When the (001) surface of HfCoSi [Pnma] (3.5 Å film) is calculated with r²SCAN+rVV10+SOC (remark: doubtful: it includes the strain energy of another functional's geometry), the γ_surf is 2.8 J m-2.

When the (100) tetragonal W-Mo-Cr compound WMoCr surface [P4/nmm] (slab thickness = 7.6 Å) is calculated with LDA (remark: doubtful: it includes the strain energy of another functional's geometry), the γ_surf is 3.7 J m-2.

We ran r2SCAN on the (100) surface of BaPt2Ga2 [P4/nmm] (8.9 Å film) and found that its γ_surf is 0.8 J m-2.

We ran SG4 on the (101) surface of Nb5Ir4Rh [P4/mmm] (11.2 Å film) (remark: doubtful: it includes the strain energy of another functional's geometry) and found that its γ_surf is 3.1 J m-2.

We ran r2SCAN on the (10-10) surface of Mg3RhPt2 [P-3m1] (11.4 Å film) and found that its γ_surf is 1.9 J m-2.

When the (100) orthorhombic Mg-Ru-Ga compound MgRuGa surface [Amm2] (slab thickness = 10.5 Å) is calculated with PBEsol, the γ_surf is 1.4 J m-2.

When the (110) surface of half-Heusler ZrIrAs [F-43m] (8.6 Å film) is calculated with r²SCAN+SOC (remark: doubtful: it includes the strain energy of another functional's geometry), the γ_surf is 1.8 J m-2.

We ran PBEsol on the (100) tetragonal In2Ga2BAs5 surface [I-4m2] (slab thickness = 7.9 Å) and found that its γ_surf is 0.6 J m-2.

When the (11-20) surface of MgZnIn [P-6m2] (13.9 Å film) is calculated with rVV10 (remark: doubtful: it includes the strain energy of another functional's geometry), the γ_surf is 0.5 J m-2.

We ran PET-OMat-S (machine-learned potential) on the (110) cubic Mo-Mn-Al compound MoMn2Al surface [Fm-3m] (slab thickness = 8.2 Å) and found that its γ_surf is 2.3 J m-2.

When the (010) orthorhombic Ta-W-Mo compound TaW3Mo4 surface [Immm] (slab thickness = 4.5 Å) is calculated with HSE06 (remark: doubtful: it includes the strain energy of another functional's geometry), the γ_surf is 3.3 J m-2.

When the (110) tetragonal Ca-Pd-Ag compound Ca3Pd2Ag surface [P4/mmm] (slab thickness = 5.0 Å) is calculated with r2SCAN, the γ_surf is 0.7 J m-2.

We ran r2SCAN on the (110) tetragonal Mo-Rh-Al compound MoRh2Al surface [P4/mmm] (slab thickness = 7.9 Å) and found that its γ_surf is 2.6 J m-2.

We ran r²SCAN+SOC on the (110) surface of CuBiSF2 [Cmcm] (3.7 Å film) (remark: doubtful: it includes the strain energy of another functional's geometry) and found that its γ_surf is 0.2 J m-2.

When the (10-10) surface of Co2Pd [P-62m] (3.9 Å film) is calculated with HSE06 (remark: doubtful: it includes the strain energy of another functional's geometry), the γ_surf is 1.4 J m-2.

When the (100) tetragonal SrAg2GeSi surface [I4mm] (slab thickness = 6.6 Å) is calculated with HISS (remark: doubtful: it includes the strain energy of another functional's geometry), the γ_surf is 1.0 J m-2.

When the (100) tetragonal Mg-Pt-Al compound MgPt2Al surface [I4/mmm] (slab thickness = 6.1 Å) is calculated with vdW-DF-cx (remark: doubtful: it includes the strain energy of another functional's geometry), the γ_surf is 1.8 J m-2.

When the (101) tetragonal Fe-Ir compound Fe5Ir surface [P4/mmm] (slab thickness = 10.7 Å) is calculated with PET-OMat-S (machine-learned potential), the γ_surf is 2.5 J m-2.

We ran HSE12 on the (110) surface of Ti4VPd3 [P4/mmm] (8.1 Å film) (remark: doubtful: it includes the strain energy of another functional's geometry) and found that its γ_surf is 2.0 J m-2.

When the (001) orthorhombic Fe-Al compound FeAl5 surface [Pmma] (slab thickness = 13.9 Å) is calculated with PBEsol, the γ_surf is 1.5 J m-2.

We ran HSE06 on the (010) monoclinic Sr6GeN2 surface [C2/m] (slab thickness = 10.5 Å) (remark: doubtful: it includes the strain energy of another functional's geometry) and found that its γ_surf is 0.4 J m-2.

We ran r²SCAN+rVV10 on the (110) tetragonal Ti-Cr-Zn compound Ti2CrZn surface [P4/mmm] (slab thickness = 10.8 Å) and found that its γ_surf is 2.5 J m-2.

We ran HSE06 on the (110) cubic Mg-Pt-Pd-Al compound MgPtPdAl surface [F-43m] (slab thickness = 17.4 Å) (remark: doubtful: it includes the strain energy of another functional's geometry) and found that its γ_surf is 1.2 J m-2.

We ran PET-OMat-S (machine-learned potential) on the (010) monoclinic La-Pd-Sn compound LaPd2Sn2 surface [C2/m] (slab thickness = 13.6 Å) and found that its γ_surf is 1.0 J m-2.

When the (100) surface of LaInO [P4/nmm] (4.0 Å film) is calculated with r2SCAN, the γ_surf is 0.8 J m-2.

We ran r2SCAN on a (11-20) slab of trigonal ZrCo2P2 (zirconium cobalt phosphide) [P-3m1] (slab thickness = 5.4 Å) and found that its γ_surf is 2.0 J m-2.

We ran HSE06 on a (101) slab of tetragonal SrGaAlS4 (strontium gallium aluminum sulfide) [P4/nbm] (slab thickness = 9.2 Å) and found that its γ_surf is 0.7 J m-2.

We ran r²SCAN+D3(BJ) on the (110) tetragonal Zr-Al compound Zr2Al3 surface [P4/m] (slab thickness = 18.7 Å) (remark: doubtful: it includes the strain energy of another functional's geometry) and found that its γ_surf is 2.5 J m-2.

We ran r²SCAN+rVV10 on the (110) tetragonal Mo-Ni-Zn compound MoNi2Zn surface [P4/mmm] (slab thickness = 7.4 Å) and found that its γ_surf is 2.7 J m-2.

We ran HSE06 on the (110) surface of Ti3PN [Cmcm] (9.1 Å film) (remark: doubtful: it includes the strain energy of another functional's geometry) and found that its γ_surf is 2.4 J m-2.

When the (110) tetragonal Mo-Co-Al compound MoCo3Al2 surface [P4/mmm] (slab thickness = 7.7 Å) is calculated with HSE06 (remark: doubtful: it includes the strain energy of another functional's geometry), the γ_surf is 2.8 J m-2.

When a (001) slab of monoclinic Hf2Zr2Nb3N7 (hafnium zirconium niobium nitride) [C2/m] (slab thickness = 14.0 Å) is calculated with r2SCAN, the γ_surf is 2.1 J m-2.